Computed values

free-standing (101)-oriented film of polar orthorhombic HfO2 (Pmn21, 6 cation layers thick), indexed on a 3.4 × 5.1 × 3.8 Å cell, 1×2 cell, with 1 × (O²⁻ added on the positive face and O²⁻ taken off on the negative face) per 52 Å² cell; r2SCAN+rVV10 (remark: not checked against measurements); energy of the uncleaved crystal above the bulk monoclinic phase (space group P21/c) 109.9 meV per cation
a free-standing (101) film of 8 cation layers cut from polar orthorhombic (Pca21) Hf0.5Zr0.5O2, polar axis c, Hf and Zr in alternate planes, 1×2 cell, with 1 × (F⁻ added on the positive face and O replaced by F on the negative face) per 74 Å² cell; one-shot HSE06 on r2SCAN+rVV10 orbitals and geometries (remark: not checked against measurements); energy of the uncleaved crystal above the bulk monoclinic phase (space group P21/c) 66.1 meV per cation; shift in bulk-based ionization potential from the bare-slab value (averaged over both surfaces) 0.72 eV
free-standing (112) slab of tetragonal (P42/nmc) ZrO2 with 8 cation layers, indices for (a, b, c) = (3.6, 3.6, 5.2) Å, 1 HCl(ads) per 37 Å² on each side; PBEsol on r2SCAN+rVV10 geometries (remark: not checked against measurements); energy of the uncleaved crystal above the bulk monoclinic phase (space group P21/c) 78.7 meV per cation